Calculated properties

[r2SCAN+rVV10] Si(100) 2×1 with both atoms of every dimer bearing one Cl, and F in place of 6.8 Cl per nm², lateral cell area of 1.18 nm² (remark: from a provisional projection): arithmetic mean of the F-Si ICOHP over added F atoms bonded to 1 Si = -8.17 eV, mean fluorine–silicon bond order (ICOBI) for added fluorine bound to 1 Si = 0.67
[r2SCAN+rVV10] fluorine-modified NiSi(010) (initially bare, 3.5 adsorbed F/nm², Pnma indexing with b as the smallest lattice constant), lateral cell area of 1.13 nm² (remark: from a provisional projection; the starting surface has a lower form): arithmetic mean of the F-Si ICOHP over added F atoms bonded to 1 Si = -7.98 eV, mean fluorine–silicon bond order (ICOBI) for added fluorine bound to 1 Si = 0.63
[r2SCAN+rVV10] originally adsorbate-free β-Si3N4(10-10) with 2.3 × 10¹⁴ N atoms/cm² each replaced by 3 F, lateral cell area of 1.32 nm² (remark: a rebuilt layer, which a real surface needn't reach; from a provisional projection): arithmetic mean of the F-Si ICOHP over added F atoms bonded to 1 Si = -9.07 eV, mean fluorine–silicon bond order (ICOBI) for added fluorine bound to 1 Si = 0.68
[r2SCAN+rVV10] rearranged F-containing amorphous SiO2 after replacement of 4.1 O/nm² with 2 F each, lateral cell area of 1.45 nm² (remark: a rebuilt layer, which a real surface needn't reach; from a provisional projection; one patch of a glass that a learned potential made): arithmetic mean of the F-Si ICOHP over added F atoms bonded to 1 Si = -9.15 eV, mean fluorine–silicon bond order (ICOBI) for added fluorine bound to 1 Si = 0.68